Simulation summary

## La2FeTe4 in Pbam
r²SCAN+rVV10 results
net magnetic moment μ: 0.00 μB per atom

## (312)-oriented tetragonal diiron boride surface in I4/mcm
DFT (r2SCAN) results
vacuum work function: 4.44 eV
experiment: Fe2B (I4/mcm): work function = 3.3 eV

## CdAu2GeTe4 in I-4, start: HSE06
G₀W₀@HSE06 with spin-orbit coupling results
G₀W₀ margin of the topological class: 0.03 eV
E_inv (G0W0, negative for inverted bands): -0.37 eV

## La2Ti2O3Te2 in I4/mmm
r²SCAN+U results
largest atomic magnetic moment: 1.12 μ_B
magnetization: 0.00 T
energy change from FM to the most stable non-FM ordering: -289 meV per magnetic atom

## pyrochlore Hg2Os2O7
DFT (r2SCAN) results
net magnetic moment μ: 0.00 μB per atom

## Cu2Be7O9 in P-4b2
r²SCAN+U results
formation energy per atom: -2.51 eV per atom

## Sc2SnO4 in Pnma
r²SCAN+rVV10 results
theoretical E_g: 2.49 eV

## Mn2SeS in P-6m2
DFT (r2SCAN) results
net magnetic moment μ: 0.00 μB per atom